Simulation summary

## orthorhombic LaGaO3 (Pnma), Nd on La's site, in the growth that favours it most
r2SCAN with HSE06 band edges results
remark: further charges may be stable
E$_{form}$ at the VBM (q = 0): 0.04 eV

## monoclinic As1 Au1 O4 (C2/c), v$_{\mathrm{O}}$ defect, 8f (0.18, 0.09, 0.78), at equilibrium with the competing phases the host would decompose into
r2SCAN with HSE06 band edges results
remark: further charges may be stable
ΔH$_{f}$ (E$_{F}$ = E$_{VBM}$ + E$_{g}$/2): 1.27 eV

## InGaZnO4 (P2/m), Al on Zn's site next to a vacancy of Zn, an ordered alloy
HSE06 hybrid DFT results
remark: the host may rearrange around Al_Zn–v_Zn(+2); a lower state of Al_Zn–v_Zn(+2) may be missing
metastable double donor level (2+/1+) above E$_{v}$: 1.01 eV
metastable double donor level (2+/1+) below E$_{c}$: 1.97 eV

## NiPdF6 (R-3)
r2SCAN+U results
formation enthalpy: -1.80 eV atom⁻¹

## alpha-Li$_{5}$AlO$_{4}$, v$_{\mathrm{Li}}$ defect, crystallographic site 8c, frac. coords. [0.14, 0.1, 0.39]
HSE06 hybrid DFT results
remark: further charges may be stable
acceptor level (0/1-) above E$_{v}$: 1.00 eV
acceptor level (0/1-) below E$_{c}$: 5.63 eV

## (001)-oriented tetragonal Be1 O1 surface (P4$_{2}$/mnm), Be1 O1-terminated, with Be1 O1 beneath, from the bulk band edges
r2SCAN meta-GGA results
ionisation energy: 7.53 eV

## (001)-oriented orthorhombic ordered In$_{0.5}$Al$_{0.5}$Cl$_{2}$ surface (Pnma), terminated by 2 Cl, with In, Al and Cl beneath, from the bulk band edges
r2SCAN+rVV10 results
ionisation energy: 6.68 eV

## (100)-oriented monoclinic Al3 Ca1 La1 O7 surface (P2$_{1}$), terminated by half a layer of La, with Ca beneath, from the bulk band edges
r2SCAN meta-GGA results
ionisation energy: 3.52 eV

## (100)-oriented tetragonal Mg1 Ru2 Sc3 surface (P4/mmm), terminated by half a layer of Sc, with MgRu$_{2}$ beneath
r2SCAN meta-GGA results
γ$_{surf}$: 1.66 J/m²

## (010)-oriented orthorhombic F5 Ga1 Mg1 surface (C222$_{1}$), terminated by half a layer of F, with Ga beneath, from the bulk band edges
r2SCAN meta-GGA results
E$_{vac}$ − E$_{CBM}$: 5.47 eV

## monoclinic Cl2 Nb1 S2 (C2/m)
r2SCAN+rVV10 results
exfoliation energy: 15.2 meV/Å^2
exfoliation energy: 53 meV per atom
monolayer ionization energy: 5.93 eV
χ (monolayer): 3.99 eV
monolayer thickness excluding van der Waals radii: 4.06 Å

## monoclinic Ni1 Sc3 Si3 (C2/m), v$_{\mathrm{Si}}^{0}$ defect, Wyckoff position 4i (0.38, 0, 0.92), Si-rich limit
r2SCAN meta-GGA results
unrelaxed formation energy E$_{f}$: 2.69 eV

## (010)-oriented orthorhombic Ba2 In1 S5 Sc1 surface (Cmc2$_{1}$), S-terminated, with InS beneath, from the bulk band edges
r2SCAN+rVV10 results
E$_{vac}$ − E$_{CBM}$: 4.05 eV

## monoclinic Ga$_{2}$O$_{3}$, nearest-neighbor F$_{\mathrm{O}}$–Be$_{\mathrm{Ga}}$ pair
PBE0 results
donor level (1+/0) above E$_{v}$: 0.85 eV

## Y3CuO6 (P-1)
r2SCAN meta-GGA results
energy above hull (E$_{hull}$): 20 meV per atom
cohesive energy (E$_{coh}$): 6.40 eV atom⁻¹
volumetric mass density: 5.50 g/cm^3

## monoclinic As3 Sb1 Se6 (P2$_{1}$/m), Ge$_{\mathrm{As}}$ defect, 2e site at (0.91, 0.25, 0.15), most favorable growth conditions for the defect
r2SCAN+rVV10 with HSE06 band edges results
E$_{form}$ at the VBM (q = +1): 0.94 eV
E$_{form}$ at the VBM (q = 0): 0.71 eV
E$_{form}$ at the VBM (q = -1): 0.75 eV

## monoclinic C$_{9}$H$_{7}$NO$_{4}$Zn (C2/c), Cl$_{\mathrm{O}}$ defect, site (0.06, 0.1, 0.57), multiplicity 8, Wyckoff letter f
r2SCAN+rVV10 with HSE06 band edges results
remark: further charges may be stable
no. of unpaired electrons for defect charge +1: 0.00
no. of unpaired electrons for defect charge 0: 1

## (001)-oriented monoclinic Ca2 Cr1 Nb1 O6 surface (P2$_{1}$/c), Ca$_{2}$O$_{2}$-terminated, with 2 O beneath, from the bulk band edges
r2SCAN+U results
E$_{vac}$ − E$_{CBM}$: 1.24 eV

## trigonal Al2 Mg2 Se5 (P$\bar{3}$m1), Tb$_{\mathrm{Mg}}$ defect, in the growth limit that most favours this defect
r2SCAN+rVV10 with HSE06 band edges results
remark: further charges may be stable
E$_{form}$ at the VBM (q = +1): -1.29 eV

## orthorhombic As1 Sb1 Se3 (Pnma), v$_{\mathrm{As}}$ defect
r2SCAN+rVV10 with HSE06 band edges results
transition level (1+/3-) above E$_{v}$: 0.40 eV
transition level (1+/3-) below E$_{c}$: 0.54 eV

## (21$\bar{3}$0)-oriented hexagonal Ni1 O3 Sr1 surface (P6$_{3}$mc), O-terminated, with O, Sr and O beneath, from the bulk band edges
HSE06 hybrid DFT results
ionisation energy: 6.90 eV

## monoclinic Al2 Ba2 Ca1 P4 (C2/m), Mg$_{\mathrm{Al}}$ defect, in the growth limit that most favours this defect
r2SCAN+rVV10 with HSE06 band edges results
ΔH$_{f}$ (E$_{F}$ = E$_{VBM}$ + E$_{g}$/2): 0.29 eV

## (20$\bar{1}$)-oriented monoclinic C3 Cr2 Y2 surface (C2/m), C-terminated, with Cr beneath
r2SCAN meta-GGA results
work function: 4.37 eV

## SrIn2Se4 (Fddd), (011) surface, ending in 4 Se over In, In and 2 Sr, from the bulk band edges
r2SCAN+rVV10 results
ionisation energy: 6.29 eV